hexagonal Al (space group P6_3/mmc) by DFT-r2SCAN -> mass per unit volume 2.81 g/cm3, formation energy with respect to competing phases 5 meV per atom, cohesive energy per atom 3.59 eV per atom, density of states at the Fermi level 0.34 per eV per atom [lab value: Al (Fm-3m): density 2.6989 g/cm³ (99.996% pure), cohesive energy 75 kcal/mol (298 K)]
orthorhombic Pd-Pt-Au-Bi compound Pd4Pt2Au3Bi (space group Imm2) by r²SCAN+rVV10 -> net magnetic moment μ 0.00 μB/atom
Lu2YO3(OH)Se (space group R-3m), (0001) surface by r²SCAN+rVV10 -> ionization energy (IE) calculated with a semilocal XC functional 2.05 eV, semi-local DFT electron affinity (EA) -0.13 eV
hexagonal Sc5Ge3 (scandium germanide) (space group P6_3/mcm) by DFT-r2SCAN -> mean formation energy of a set of vacancies 1.89 eV
orthorhombic Ca2FeCrO5 (calcium iron chromium oxide) (space group Pmc2_1) by r²SCAN+U -> max. atomic moment 3.69 μ_B, magnetization 0.00 T, energetic preference for ferromagnetism over the lowest-lying alternative ordering -116.8 meV per magnetic atom
(100)-oriented monoclinic CdSnO4H2 surface (space group C2/m) by DFT-r2SCAN -> γ_surf 0.40 J m-2
(30-31)-oriented hexagonal K-Pt compound KPt5 surface (space group P6/mmm) by DFT-r2SCAN -> γ_surf 1.29 J m-2
orthorhombic LiSr4BiTe3 (lithium strontium bismuth telluride) (space group Pmmn), (001) surface plane by r²SCAN+rVV10 -> E_vac − E_VBM 4.34 eV
monoclinic MnTiO4 (manganese titanium oxide) (space group P2_1/m) by r²SCAN+U -> E_form -2.53 eV per atom
BaSc2TeSe2S (space group Cmcm) by DFT-r2SCAN -> mean specific surface energy of the Wulff polyhedron 0.48 J m-2, surface area fraction of the dominant form on the equilibrium crystal shape 55 %, Wulff shape flatness 1.12, elongation of the Wulff shape 1.25, equilibrium crystal shape (ECS) sphericity Ψ 0.88, formation energy of a 5-nanometer particle -1.929 eV per atom
orthorhombic MgZn3As3 (magnesium zinc arsenide) (space group Imm2) by DFT-r2SCAN -> shear elastic modulus 27 GPa, tensile modulus 70 GPa
trigonal Zr33PdAu11C30 (zirconium palladium gold carbide) (space group P31m) by DFT-r2SCAN -> calculated VBM–CBM gap 0.00 eV
(21-30)-oriented trigonal WTaHf3Si3N surface (space group P-31m) by DFT-PBEsol -> γ_surf 2.51 J m-2
Nb2Ge (space group I4/mcm) by DFT-r2SCAN -> shear elastic modulus 94 GPa, tensile modulus 242 GPa
tetragonal CuPdTe (copper palladium telluride) (space group P4/nmm) by DFT-PBEsol -> shear elastic modulus 17 GPa, tensile modulus 49 GPa
(100)-oriented orthorhombic Ti-Cu-Au compound Ti4CuAu3 surface (space group Pmma) by DFT-r2SCAN -> WF 4.36 eV
monoclinic Bi2O5 (bismuth oxide) (space group C2/c), (331) surface plane by DFT-r2SCAN -> γ_surf 0.43 J m-2
(110)-oriented cubic Ti-Ir-Be compound Ti2IrBe surface (space group Fm-3m), slab: large by DFT-r2SCAN -> adsorption energy E_ads of Cl at the r2SCAN level -2.76 eV, OH adsorption energy (r2SCAN) -2.54 eV
orthorhombic RhPt6Ge (rhodium platinum germanide) (space group Amm2) by DFT-r2SCAN -> shear elastic modulus 64 GPa, tensile modulus 177 GPa
orthorhombic Mo2NbTe5I (space group Pmmn) by DFT-r2SCAN -> mass per unit volume 6.98 g/cm3, formation energy with respect to competing phases 31 meV per atom, cohesive energy per atom 3.75 eV per atom
(211)-oriented cubic Ca-Ir-Ga compound Ca4IrGa12 surface (space group Im-3m) by DFT-r2SCAN -> γ_surf 0.83 J m-2
rhombohedral HfTiC2 (hafnium titanium carbide) (space group R-3m) by DFT-r2SCAN -> volume per atom 11.3 Å3/atom
triclinic Y7Cu16ZnO32 (yttrium copper zinc oxide) (space group P1) by DFT-HSE06 -> mass per unit volume 6.12 g/cm3, formation energy with respect to competing phases 43 meV per atom
tetragonal MgNi2Si2 (magnesium nickel silicide) (space group I4/mmm), (114) surface plane, no spin by DFT-r2SCAN -> WF 4.22 eV
trigonal Cr6CaTe13O36 (space group P3) by DFT-r2SCAN -> net magnetic moment μ 0.00 μB/atom
hexagonal Na2Te (sodium telluride) (space group P6_3/mmc), (11-22) surface plane by HSE06, as a correction to r²SCAN+rVV10 -> IP (HSE06) 5.10 eV, HSE06 electron affinity of the most stable surface 2.54 eV
monoclinic Cs3Ga2Mo3Te7 (cesium gallium molybdenum telluride) (space group C2/m) by r²SCAN+rVV10 -> E_form -0.70 eV per atom
trigonal Sn7Cs8TeI8O48 (space group P3) by DFT-r2SCAN -> volume per atom 18.5 Å3/atom
Mg2Sn3Se5S3 (space group P213) by r²SCAN+rVV10 -> bulk modulus B_0 52 GPa
K2BiInS4 (space group P2/c) by r²SCAN+rVV10 -> mass per unit volume 4.35 g/cm3, formation energy with respect to competing phases 16 meV per atom, cohesive energy per atom 3.46 eV per atom
monoclinic Y2Si2O7 (space group P2/c) by DFT-HSE06 -> calculated min. direct gap 7.01 eV
monoclinic Mn11RhSe12 (manganese rhodium selenide) (space group C2/m) by DFT-r2SCAN -> max. atomic moment 4.31 μ_B, magnetization 0.10 T, energetic preference for ferromagnetism over the lowest-lying alternative ordering -162 meV per magnetic atom